Sn atom inserted into amorphous Al2O3, +2 charge state, Fermi level at the middle of the gap, averaged over supercells using the most stable site in each | DD-PBE0 on r²SCAN geometries (remark: not checked against measurements; a learned potential made the glass; this method may prefer other sites) | solution energy (against a free Sn atom) -2.66 eV
bare W(110), reaction Mo(NMe2)4 → C8H23MoN4* + H* (by C-H scission; Mo(NMe2)4 = tetrakis(dimethylamido)molybdenum) at a full inhibitor layer of acetylacetone (enol) (bound by Hacac → C5H7O2* + ½ H2; 2.7 per nm²), less one molecule per cell,, 1.48 nm² cell | optB88-vdW//r²SCAN+rVV10 (remark: not checked against measurements; an unconfirmed saddle; its electronic state is in doubt) | activation barrier (from the adsorbed state) 0.72 eV
an O vacancy in amorphous In-Ga-Zn oxide (In:Ga:Zn = 1:1:4), 156-atom sample no. 6 | HSE06 (relaxed in HSE06) (remark: a learned potential made the glass; not checked against measurements; the RPA puts such levels lower in energy) | transition level below conduction band (+2/0, between each charge's most stable site) -0.29 eV
the aqueous cleavage of the Si-C bond of Si(CH3)3-CH3 (a cluster model of a low-k organosilicate) by OH⁻, 3 further explicit waters, etchant at 1 mol/L, direct path with no adduct | DLPNO-CCSD(T)/CBS//B3LYP-D4 plus ωB97M-V/SMD solvation (remark: this method missed its lab check) | Gibbs energy of the reactant complex relative to the separated reactants (25 °C) 29.7 kJ/mol | Gibbs energy of the transition state relative to the separated reactants (Si-O forms, Si-C breaks and 2 H transfers, 25 °C) 176.3 kJ/mol | Gibbs energy of the product complex relative to the separated reactants (25 °C) -83.3 kJ/mol
gas-phase reaction PH2(NiPr2) → PH + HNiPr2 | ωB97M-V//PBE0-D3(BJ) (remark: not checked against measurements) | reaction enthalpy at 298 K 206.8 kJ/mol | Gibbs energy of reaction at 298 K and 1 bar 159 kJ/mol | Gibbs energy of reaction at 500 K and 1 bar 126 kJ/mol | Gibbs energy of reaction at 700 K and 1 bar 93 kJ/mol
regular Si-Si bond with added H near the interface of Si4O5N2 on Si(001), z = 1.0 Å into Si, with z = 0 at interface 1 | HSE06 hybrid DFT (remark: one site in one model; the passivant doesn't stay bonded at the defect; the defect moves or rebonds away from this site; this method missed its lab check) | transition level above valence band of Si (+1/0) 1.09 eV
monoclinic HfO2 (P2_1/c, monoclinic), hydrogen interstitial complexed with the hydrogen interstitial (H_i–H_i), M_tot = 1 μ_B at q = +1, M_tot = 0 μ_B at q = 0, metastable state at q = +1 | HSE06 hybrid DFT (remark: one charge is never the lowest (negative U); such values missed their lab check) | relaxation energy (charge 0, from the geometry of charge +1) 4.37 eV
butanal adsorbed on TiN(111), with a full layer of O in the places of the next N, and H on one O in three, associative (non-dissociative) adsorption at 1.08 nm⁻² | r²SCAN+rVV10 (remark: an idealized termination; at best metastable, as a reacted form is lower in r2SCAN+rVV10) | shortest hydrogen bond (O-H···O, from the surface's H to the acceptor) 1.72 Å | largest change in C-O bond length on adsorption 0.012 Å
amorphous mixed oxide of indium, gallium and zinc in the atomic proportions 1:3:2, O atom (bonded to 1 In, 1 Ga and 2 Zn; 3.34 Å from the defect) at an O vacancy (charge 0; the missing O was bonded to 1 In, 1 Ga and 1 Zn; nearest metals Ga at 1.4 Å, Zn at 1.6 Å, In at 2.4 Å, Ga at 3.1 Å and In at 3.4 Å) | r2SCAN meta-GGA (remark: not checked against measurements; a learned potential made the glass; with the core hole its sign may differ) | initial-state O 1s binding-energy shift (relative to its element's mean in the defect-free film) -0.01 eV | initial-state O 1s binding-energy shift (relative to the same atom without the defect) -0.08 eV
NiSi (Pnma), free-standing 1.17 nm thick (010) film, 7 atomic layers, with 3.5 F atoms/nm² adsorbed in an ordered layer on the top face | PBEsol on rescaled r²SCAN geometries (remark: not checked against measurements) | adsorption energy per F atom (against ½ F2, negative if bound, without zero-point energy) -4.22 eV
bare RuAl (110) substrate, Ge atom (in GeH2; bonded to 2 H, and to 2 Ru of the surface) of reacted GeH4 (split into GeH2 (on Ru) and 2 × H (on Ru)), surface coverage 1.00 nm⁻² | RPBE ΔSCF on r²SCAN+rVV10 geometries (remark: not checked against measurements; a 3p hole stands in for the 3d one; other products may be lower) | core-level Ge 3d5/2 binding-energy shift (relative to Ge bonded to 4 H in gaseous GeH4, after adding the adsorbate-free surface's work function) -3.64 eV
free-standing (001) slab of polar orthorhombic (Pca21) Hf0.5Zr0.5O2 with 6 cation layers, polar axis: c, cation order: alternating Hf/Zr planes, H2O uptake per face: 1 per 26 Å² cell, face labels: by as-cut polarization | r²SCAN+rVV10 (remark: not checked against measurements; the film left that phase as it relaxed, and what it became depends on the search) | spacing between cation layers 1 and 2 (counted from the polarization's positive face) 2.635 Å | spacing between cation layers 2 and 3 (counted from the polarization's positive face) 2.649 Å | spacing between cation layers 3 and 4 (counted from the polarization's positive face) 2.630 Å | spacing between cation layers 4 and 5 (counted from the polarization's positive face) 2.650 Å | spacing between cation layers 5 and 6 (counted from the polarization's positive face) 2.646 Å
amorphous SiO2 with an amorphous Al2O3 overlayer, O atom (bonded to 1 Si at 1.77 Å and 2 Al at 1.89 to 1.92 Å; 1.7 Å from the defect's centre; 0.4 Å into the amorphous SiO2 from the interface) at an O vacancy (charge +2; 1.2 Å into the amorphous Al2O3 from the interface) in a stack | PBEsol ΔSCF on HSE06 geometries (remark: atoms' shifts narrowly missed their lab check; one small model of the interface; includes a wider rearrangement of the stack) | core-level O 1s binding-energy shift (relative to the same atom without the defect) 3.52 eV | initial-state part of the O 1s shift (relative to the same atom without the defect) 3.84 eV | final-state (screening) part of the O 1s shift (relative to the same atom without the defect) -0.32 eV
silicon dangling bond with two O back-bonds and one Si back-bond near the SiO2/Si(110) interface, 1.4 Å into the amorphous SiO2 from interface 1, total charge 0, reaction: Si• + H2O → Si-OH + H | r²SCAN + transition-state theory with a kT/h prefactor (remark: one path at one site in one model; the released atom ends up bonded, not free; an end point may not be fully relaxed; more than one step, with one saddle converged; not checked against measurements) | log10 of the zero-point-corrected reverse rate per second (at 125 °C) -0.1 | log10 of the zero-point-corrected reverse rate per second (at 400 °C) 5.5
rutile TiO2 with 1 Sn for Ti in 8 formula units, (110) film clamped to the lattice of RuO2, space group C2/m, the ideal rutile cell's axes a ≤ b | PBEsol on r²SCAN+rVV10 geometries (remark: not checked against measurements) | mean Born effective charge of Ti along a 6.20 e | mean Born effective charge of Ti along b 6.20 e | mean Born effective charge of Ti along c 7.26 e | mean Born effective charge of Sn along a 4.83 e | mean Born effective charge of Sn along b 4.83 e | mean Born effective charge of Sn along c 5.26 e
lutetium and tantalum co-doped ZrO2, monoclinic P21/c polymorph, 3.12% and 3.12% of cation sites respectively, cell and ions relaxed to zero stress, single Zr30LuTaO64 SQS cell | r²SCAN+rVV10 (remark: not checked against measurements) | Hill bulk modulus 167 GPa | Hill shear modulus 93 GPa